First-principles data

SiMe4 adsorbed on aminated monoclinic HfO2(001), with 3.8 bridging NH2 and 3.8 bridging OH per nm² (associative (non-dissociative) adsorption at 0.95 nm⁻²) was studied in r2SCAN+rVV10 (remark: the surface is metastable, as it has a lower form), where its shortest adsorbate-surface H(ads)···Hf(surf) contact (non-bonded) equals 2.86 Å.